Calculated properties

MN15 run on Ca2BiBr (R-3m, #166), +2% strain applied along the [0001] axis finished: calculated bandgap = 1.8 eV
PBEsol+D3 run on Ba2LaAsO6 (C2/m, #12) finished: calculated bandgap = 3.5 eV
hybrid DFT (HSE06) run on BaPdNiAl (R3m, #160) finished: calculated bandgap = 0.0 eV
mBEEF run on YCuOS (P4/nmm, #129), under 5 GPa finished: calculated bandgap = 2.3 eV